DFT results

* NbZrAs (space group I4/mmm, tetragonal), biaxially strained by -0.8% in the (001) plane: HISS lowest optical-branch frequency at the BZ center (negative for an imaginary mode) 121.4 cm-1
* Ti2N2O (space group C2/m, monoclinic): r2SCAN lowest optical-branch frequency at the BZ center (negative for an imaginary mode) 121.3 cm-1
* AlTa3C2 MAX phase, +0.5% [1-100] uniaxial strain: PET-OMAD-S (machine-learned potential) lowest optical-branch frequency at the BZ center (negative for an imaginary mode) 48.17 cm-1
* CuLaO2 (space group P63/mmc, hexagonal): HISS lowest optical-branch frequency at the BZ center (negative for an imaginary mode) 33.39 cm-1